Pb₄O₂SBr₂ in C2/m, #12; r2SCAN+rVV10; hole mass (harmonic mean over directions): 1.256 m_e
NiCo₂TiSi₅ in P3m1, #156, neutral Ni on the Co site (next to 5 Si and 3 Ti), 36-atom supercell, referenced to the pure elements; MACE-MPA-0 (machine-learned potential); formation energy: 0.06 eV
Rb₄FrH₅(100) surface in Immm, #71, 8.5-Å-thick slab; DFT-r2SCAN; electron affinity: 0.50 eV
Cs3Cl2Br in P-3m1, (11-20) surface, 12.4 Å film; DFT-PBEsol; ionization energy: 5.33 eV
AgPt₃Y₂Ge₄ in P-4m2, #115; DFT-r2SCAN; lattice constant a: 4.271 Å; lattice constant c: 10.26 Å
MgPt6Pd in Fm-3m, neutral Pt vacancy, 32-atom cell, from the pure elements; PET-OMAD-S (machine-learned potential); formation energy: 1.57 eV
Ca₉TeSe₂C₉ in P-62m, #189; DFT-HSE06; median energy of the optical transitions: 6.159 eV
TiBi2, (101) film, about 9 Å thick; DFT-HSE06; density of states within about 0.2 eV of the Fermi level: 0.504 states/eV per atom